Calculated properties

compound	system	method	remark	shortest C(adsorbate)-Ti(surface) bond length [Å]	shortest Mg(adsorbate)-O(surface) bond length [Å]	largest change in Mg–C bond distance upon adsorption [Å]	maximum change in C–C bond length upon adsorption [Å]
MgCp2 adsorbed on bare rutile TiO2(110)	coverage 0.87 per nm², intact	r2SCAN+rVV10	partly dissociated, with a bond stretched by over 18%	2.53	1.96	1.463	0.027